Calculations on B2 LuPd with r2SCAN yield an enthalpy of formation of -0.9 eV/atom.